DFT results

| Crystal | Space group | Method | Bulk modulus [GPa] |
|---|---|---|---|
| Sr4NiZn3 | Pm | r²SCAN | 24 |
| RbPd5Sb3 | Cmcm | r²SCAN | 86 |
| Y4HfN5 | I4 | r²SCAN | 181 |
| Ba3Yb2O5Te | P4/mmm | r²SCAN | 73 |
| BaCa2MgSi2O8 | P-3 | r2SCAN+rVV10 | 119 |
| Ag2TiTe3 | C2/m | r²SCAN | 37 |
| TaZnAl | Cmcm | r²SCAN | 169 |
| MgFe3Cr8O16 | P-4m2 | r2SCAN+U | 191 |